Computed values

GGA-PBEsol predicts that Ge5Si4C (space group Imm2) (biaxial ε∥ = +1.5%, (001) plane) has a mean atomic volume of 19.4 Å³ per atom.